Simulation summary

DFT-r2SCAN run on ordered Ga0.75Al0.25N (P-43m, no. 215) finished: elastic constant (C11) = 291 GPa, elastic constant (C12) = 156 GPa, elastic constant (C44) = 168 GPa
DFT-r2SCAN run on Sc4N2S3 (C2/m), at 300 K finished: median speed (heat carriers along the worst direction) = 2.5 km/s, median lifetime (heat carriers along the worst direction) = 8.4 ps